Simulation summary

compound & space group & expt. & method & result \\
\hline
Fe₄MnO₈Zn & F4̄3m, cubic & Mn0.5Zn0.5Fe2O4 (alloy, spinel, Fd-3m): density 5240.5 kg/m³ (powder, nanostructure, X-ray density, nanocrystalline, nominal composition, secondary Fe2O3 phase present, X-ray diffraction) & r2SCAN meta-GGA & crystallographic density Dx 5.20 g/cc; decomposition energy (negative if stable) 23 meV per atom; cohesive energy 5.00 eV per atom \\
CdO₃Sn & Pnma, orthorhombic & density 7.615 g/cm³ (perovskite type, X-ray cell volume) & r2SCAN meta-GGA & crystallographic density Dx 7.65 g/cc; decomposition energy (negative if stable) 9 meV per atom; cohesive energy 4.21 eV per atom \\
Al₅Ni₂Zr & I4/mmm, tetragonal & - & r2SCAN+rVV10 & crystallographic density Dx 4.96 g/cc; decomposition energy (negative if stable) -1 meV per atom; cohesive energy 4.93 eV per atom; DOS at EF 0.29 per eV per atom \\
Bi₂Hf₆Ni & P6̄2m, hexagonal & - & r2SCAN meta-GGA & crystallographic density Dx 13.39 g/cc; decomposition energy (negative if stable) -56 meV per atom; cohesive energy 5.57 eV per atom; DOS at EF 0.56 per eV per atom \\